Simulation summary

Formula  Symmetry  System  Functional  Remark  γ_surf [J m-2]
Cs2ZnSnTe4(100) slab  I-42m  9.0 Å film  r²SCAN  -  0.19
YScSn(100) slab  P4/nmm  10.9 Å film  BEEF-vdW  doubtful: it includes the strain energy of another functional's geometry  1.26